DFT results

Compound	Symmetry	Functional	Result
VCoSi	F-43m	DFT-PBEsol	formation energy -0.6 eV/atom
KAg3Cl4	Pm-3m, no. 221	DFT-PBEsol	hole mass (harmonic mean over directions) 0.765 m_e; shear modulus (Hill average) 10.64 GPa; Young's modulus (Hill average) 29.47 GPa; highest zone-centre vibration of the computed cell 292.6 cm⁻¹; Poisson's ratio (Hill average) 0.385; longitudinal speed of sound in a polycrystal 3.468 km/s